First-principles data

compound  symmetry  system  method  remark  result
La2CoIn8  P4/mmm  -  SCAN  -  density of states N(E) averaged over approximately EF ± 0.4 eV 0.441 states/eV per atom
ordered Ge0.5Si0.5O2  P2_1/c, #14  -  RPBE  doubtful: it includes the strain energy of another functional's geometry  enthalpy of formation -1.88 eV/atom
ZrHfCo4Ge4  Cmmm, #65  -  PBE  -  density of states N(E) averaged over approximately EF ± 0.4 eV 0.759 states/eV per atom
AlZnScO4  Imma, #74  Sc_Al (q = 0) center, 28-site supercell  LDA  -  mean outward relaxation of the nearest neighbours around the defect 0.129 Å; max. displacement of host atoms 0.163 Å